Simulation summary

formula & symmetry & method & remark & energy of mixing from VCu5 and MoCu5 in the Cmmm structure [meV/atom] \\
\hline
VMoCu$_{10}$ & C2/m, no. 12 & MACE-MPA-0 (machine-learned potential) & doubtful: the cell and its end members may not have kept one structure & -4.135 \\